First-principles data

monoclinic Mo4Ta8AsS23 (No. 8) by r²SCAN → incompressibility 40 GPa